First-principles data

GdRu2 [P63/mmc] by r2SCAN => imaginary part of the interband dielectric function at 0.5 eV 73, imaginary part of the interband dielectric function at 0.75 eV 62, imaginary part of the interband dielectric function at 1 eV 56, imaginary part of the interband dielectric function at 1.25 eV 42, imaginary part of the interband dielectric function at 1.5 eV 43, imaginary part of the interband dielectric function at 2 eV 31
HfFe2Al10 [Cmcm] by r2SCAN => imaginary part of the interband dielectric function at 0.5 eV 57, imaginary part of the interband dielectric function at 0.75 eV 59, imaginary part of the interband dielectric function at 1 eV 41, imaginary part of the interband dielectric function at 1.25 eV 34, imaginary part of the interband dielectric function at 1.5 eV 35, imaginary part of the interband dielectric function at 2 eV 29